First-principles data

| Crystal | Symmetry | Case | Theory | Remark | Electron affinity [eV] | observed |
|---|---|---|---|---|---|---|
| GeSiCSn(11-20) slab | P3m1 | film thickness 7.5 Å | PBE+D3(BJ) | - | 4.38 | - |
| Sn2SSe3 | P21/m | freestanding sheet, 3L | PBEsol+D3(BJ) | doubtful | 5.38 | - |
| Ge2AsP | - | Si substituting for As (site 3 of 3) in a sheet, 16.7% Si | DFT-PBE | doubtful | 4.97 | - |
| wurtzite AlAs | P63mc | (10-10) surface, 6.9 Å film | DFT (LDA) | - | 4.06 | AlAs (F-43m): electron affinity = 3.5 eV (300 K) |
| H2CdO2 | P-3m1 | sheet, 1 layer | r2SCAN+D3(BJ) | - | 1.77 | - |
| stishovite (SiO2) | P42/mnm | (001) face, film thickness 4.0 Å | DFT-r2SCAN | - | 4.57 | SiO2 (amorphous): electron affinity = 0.9 eV (298 K) |
| BeMgO2(11-20) slab | P3m1 | film thickness 4.5 Å | DFT (LDA) | - | 2.52 | - |
| Sn2GeSi | R3m | (11-20) surface, 4.3 Å film, hydrogen-capped | DFT-r2SCAN | - | 3.05 | - |
| Cu2GaAlO4 | P-3m1 | (11-20) surface, 5.9 Å film | r2SCAN+D3(BJ)-ATM | - | 3.47 | - |
| CuPt-ordered Ga2PAs(11-20) slab | - | film thickness 5.9 Å | PBE+D3(BJ) | - | 4.79 | - |
| Al2AsSb | R3m | (11-20) surface, 6.3 Å film | LAK | - | 4.83 | - |
| rutile GeO2 | P42/mnm | (001) surface, 7.3 Å film | DFT-PBE | - | 6.61 | - |